Task: estimate the GAM result for Sc2MnCuCd4 [Amm2].
Answer: magnetic moment 0.4 μB/atom

Q: What does DFT-r2SCAN give for CrC2 [P6/mmm] (remark: not the ground state)?
A: The magnetic moment is 0.8 μB/atom.